Calculated properties

[r²SCAN] Ra3Sm4O9 (P-6, hexagonal): V/N = 19.2 A^3/atom
[GGA-PBE] CsLuO2 (P4/nmm, tetragonal): V/N = 21.7 A^3/atom
[r²SCAN] EuSi(PO4)2 (P-3, trigonal): V/N = 11.3 A^3/atom
[GGA-PBE] CeCo5P3 (Cmcm, orthorhombic): V/N = 12.9 A^3/atom